{"compound": "water-solvated dianion C6H7N3O2²⁻", "system": "singlet; ligand, in any protonation state: L-histidinate", "method": "B3LYP-D4/C-PCM with 12 explicit outer waters", "⟨nHB⟩ donated to outer-shell waters": 0.0, "average number of H-bonds accepted from outer-shell waters": 9.3}
{"compound": "C5H10NO2 monocation in an aqueous medium", "system": "singlet, protonated at amine N and carboxyl O; ligand, in any protonation state: L-prolinate", "method": "B3LYP-D4/C-PCM with 12 explicit outer waters", "⟨nHB⟩ donated to outer-shell waters": 2.7, "average number of H-bonds accepted from outer-shell waters": 1.7}
{"compound": "aqueous-phase C6H13NO4", "system": "singlet, protonated at alcohol O ×2 and amine N; ligand, in any protonation state: bicinate", "method": "B3LYP-D4/C-PCM with 12 explicit outer waters", "⟨nHB⟩ donated to outer-shell waters": 1.3, "average number of H-bonds accepted from outer-shell waters": 5.7}
{"compound": "aqueous C6H5NO2", "system": "singlet, protonated at ring N; ligand, in any protonation state: picolinate", "method": "B3LYP-D4/C-PCM with 12 explicit outer waters", "⟨nHB⟩ donated to outer-shell waters": 1, "average number of H-bonds accepted from outer-shell waters": 3.3}
{"compound": "aqueous HI", "system": "singlet", "method": "B3LYP-D4/C-PCM with 12 explicit outer waters", "remark": "a species often fell apart among outer waters", "⟨nHB⟩ donated to outer-shell waters": 0.0, "average number of H-bonds accepted from outer-shell waters": 0.0}
{"compound": "aqueous C4H5NO4²⁻", "system": "singlet; ligand, in any protonation state: iminodiacetate", "method": "B3LYP-D4/C-PCM with 12 explicit outer waters", "remark": "a structure keeps a stray imaginary mode", "⟨nHB⟩ donated to outer-shell waters": 0.0, "average number of H-bonds accepted from outer-shell waters": 9.7}
{"compound": "water-solvated dianion C4H4O6²⁻", "system": "singlet, protonated at alcohol O ×2; ligand, in any protonation state: L-tartrate", "method": "B3LYP-D4/C-PCM with 12 explicit outer waters", "⟨nHB⟩ donated to outer-shell waters": 0.0, "average number of H-bonds accepted from outer-shell waters": 9.3}
{"compound": "aqueous C2H9N2⁺", "system": "singlet, protonated at amine N; ligand, in any protonation state: ethylenediamine", "method": "B3LYP-D4/C-PCM with 12 explicit outer waters", "⟨nHB⟩ donated to outer-shell waters": 3.3, "average number of H-bonds accepted from outer-shell waters": 1}